low-density amorphous InGaZnO<sub>4</sub> (5.53 g/cm³), Zn atom (neighbours O at 1.92, 1.96, 1.98 and 2.02 Å; nearest metal Zn at 2.95 Å), quenched sample no. 6, free of defects by r2SCAN ΔSCF (remark: not checked against measurements; a learned potential made the glass) -> Zn 2p core-level shift (CLS) from the mean Zn binding energy in the pristine film 0.28 eV